Compound, Symmetry, Case, Functional, Remark, Result
wurtzite aluminum nitride, #186, "substitutional antimony on the nitrogen site, charge +3, spin 3/2, about C3v symmetry, nucleus: Al with 4 N at 1.84 to 1.96 Å and 1 Al at 2.55 Å, 4.62 Å from the atom with the most spin, mean of 3 alike", DD-PBE0 on HSE06 geometries, the ground state is unsure, ²⁷Al nuclear quadrupole coupling constant (NQCC) -10.4 MHz; net spin within the atom's Voronoi cell 0.012 electrons
α-alumina, -, "substitutional chromium on the aluminum site, charge +1, spin 1, about C1 symmetry, nucleus: Al with 6 O at 1.83 to 2.01 Å, 2.83 Å from the atom with the most spin, mean of 2 alike", PBEsol on HSE06 geometries, "the sign means little, as η is near 1", ²⁷Al nuclear quadrupole coupling constant (NQCC) -2.12 MHz